Simulation summary

formula & space group & system & functional & mean NN distance [Å] & minimum first-shell distance around O [Å] & maximum first-shell O–neighbour separation r$_{max}$ [Å] \\
\hline
ordered Sr$_{0.5}$Ca$_{0.5}$RuO$_{3}$ & Amm2, No. 38 & uniaxially strained by -3% along [010], zero transverse strain & PBEsol & 2.052 & 1.929 & 2.005 \\